At the r2SCAN+D3(BJ)-ATM level, the (010) face of MgPd₆Ag₅ (No. 65) (18.0 Å thick film) shows a work function Φ of 4.7 eV. According to v2-sregTM, Ni substituting for Cu (site 2 of 3) in eta2-AlCu (C2/m) (1 in 15) has an electronic DOS in a window of about ±0.4 eV centered on the Fermi energy of 0.208 states/eV per atom. According to LDA, a Pb-on-Mg substitution (Pb_Mg) in MgY₃O (No. 166) (1 in every 7 substituted) (remark: doubtful: it includes the strain energy of another functional's geometry) has a ΔE_sub of -1.8 eV. According to HSE06, a Zn-on-Al substitution (Zn_Al) (next to 11 Al, 2 Cu, 1 Ir and 1 Ru) in RuIrCu₂Al₈ (No. 21) (1 in every 24 substituted) has a ΔE_sub of 0.6 eV.